Computed values

Calculations on K₂HgO₂(001) with a Na₂HgO₂(001) overlayer with r2SCAN+rVV10 yield a W_sep of 0.383 J/m^2, a d_min (film–substrate) of 2.32 Å and an interface dipole (ID) of 0.991 eV.